DFT results

Nb3Ir3Pt2 (P42/n), (103) surface
functional: r2SCAN
E<sub>surf</sub>: 2.60 J/m2

GaO<sub>6</sub>Sr<sub>2</sub>Ta (I4/m), (103) slab
functional: r2SCAN
E<sub>surf</sub>: 1.39 J/m2

ReSiP (P3m1), (20-21) surface
functional: r2SCAN
remark: may be polar
E<sub>surf</sub>: 1.89 J/m2

Cd<sub>3</sub>GeTe<sub>4</sub> (I-42m), (102) slab
functional: r2SCAN+rVV10
E<sub>surf</sub>: 0.25 J/m2

ordered In<sub>0.3</sub>Al<sub>0.7</sub>Sb (Cm), (350) slab
functional: r2SCAN+rVV10
E<sub>surf</sub>: 0.63 J/m2

Ca<sub>2</sub>O<sub>4</sub>Ti (Pbca), (111) slab
functional: r2SCAN
E<sub>surf</sub>: 1.15 J/m2

HLi<sub>4</sub>N (I4<sub>1</sub>/a), (100) slab
functional: r2SCAN
E<sub>surf</sub>: 0.69 J/m2

Ga<sub>4</sub>In<sub>4</sub>S<sub>17</sub>Zn<sub>5</sub> (I-4), (101) slab
functional: r2SCAN+rVV10
E<sub>surf</sub>: 0.69 J/m2